r2SCAN+rVV10 predicts that Hg3Te2F2 (I213) has a formation enthalpy of -0.8 eV/atom.
HSE06+D3 gives In3AsSe3 (P3m1) a calculated electronic band gap of 1.0 eV.
HSE06 gives CsZnPS4 (I222) a calculated electronic band gap of 3.9 eV.
Boltzmann equation in PET-MAD, on a structure that the potential relaxed and DFT didn't gives ThOSe (P4/nmm) (temperature: 300) an isotropic average of the lattice thermal conductivity κl at 300 K from MLP-based BTE calculations of 6.97 W/(m K), a largest principal value of the lattice thermal conductivity tensor at 300 K (machine learning interatomic potential, phonon BTE) of 9.01 W/(m K), a MLIP-BTE phonon thermal conductivity at 300 K, minimised over all directions of 2.91 W/(m K), a lattice thermal conductivity anisotropy ratio κ_max/κ_min at 300 K (BTE, machine-learned potential) of 3.09, an isotopically pure mean κL at 300 K (MLIP, BTE) of 7.18 W/(m K) and an average phonon linewidth as a percentage of frequency at 300 K from a BTE calculation with a machine learning potential (MLP) of 0.9 %.
r2SCAN predicts that Sr2RhH4 (I4/mmm) has an electron-phonon resistivity at 300 K of 21 μΩ·cm.
anisotropic Eliashberg theory in PBEsol predicts that Ba5SrPtHg2 (I4mm) has a Tc obtained by solving the anisotropic Eliashberg equations of 0.0 K.
G0W0 from r2SCAN predicts that Be4NaP3 (P4/mmm) (start: r²SCAN) has a smallest vertical quasi-particle gap at the G₀W₀ level with an r²SCAN reference of 1.97 eV and an energy of the minimum direct gap above Eg in r²SCAN-based G₀W₀ of 0.55 eV.
HSE06 with spin-orbit coupling gives Ba2SbTe2F3 (P3m1) an Eg (HSE06+SOC) of 1.15 eV, a VBM spin splitting (HSE06) of 94 meV, a CB-edge spin splitting Δc from HSE06 of 21 meV, a Rashba spin-orbit coupling parameter at the bottom of the conduction band in HSE06 of 0.74 eV Å, a single-axis share of the spin texture at the conduction band minimum in HSE06 of 50 % and an overall proportion of CBM spin polarization along one axis from HSE06 of 50 %.
r2SCAN gives CoFeV (I4mm) a current polarization (j_↑ − j_↓)/(j_↑ + j_↓) of -9 %, a smallest unscreened plasma frequency for any polarisation direction of 3.95 eV, a maximum directional plasma frequency ωp,max of 5.02 eV, a ρλ figure of merit of 8.7 10⁻¹⁶ Ω m², a ρλ along the best axis of 7.8 10⁻¹⁶ Ω m² and a resistivity times electron mean free path along the axis where the product is largest of 11.1 10⁻¹⁶ Ω m².
r2SCAN predicts that CaCl2O4 (C2) has a ρ_calc of 2.42 g/cm^3, an E_hull (compound itself excluded from the hull) of 421 meV/atom and an E_coh of 3.06 eV/atom. In experiments on CaCl2O4 (phase not stated), the density is 2.71 g/cm³ (298 K).
PBEsol predicts that Zn4YLi (Cmmm) has a formation enthalpy of -0.3 eV/atom.
r2SCAN+rVV10 predicts that HfCuKSe3 (Cmcm) has a magnetic moment of 0.0 μB/atom.
r2SCAN+rVV10 predicts that Ti3Pb2O8 (C2/m) has a min ω_opt(Γ) of 76 cm⁻¹ and a highest optical phonon frequency for q → 0 including the nonanalytic term of 713 cm⁻¹.
r2SCAN+rVV10 gives SnZnLa (P63/mmc) a mean atomic volume of 26 A^3/atom.
r2SCAN predicts that Ni3Gd2B6 (Cmmm) has a shear modulus of 143 GPa and an E of 344 GPa.
r2SCAN gives Sn2Ga2Sr (I4/mmm) a ρ_calc of 5.78 g/cm^3, an E_coh of 3.11 eV/atom and an electronic DOS g(EF) of 0.349 per eV per atom.